When an In atom (bonded to 5 O at 2.00 to 2.28 Å) in amorphous InGaZnO4 (cooled at 3 K/ps) (defect-free, quenched sample 2) is calculated with DFT (r2SCAN) (remark: such values missed their lab check, which had only other elements; a learned potential made the glass), the ¹¹⁵In NMR quadrupolar coupling parameter C_Q is -333 MHz and the asymmetry parameter η of the electric field gradient tensor is 0.25.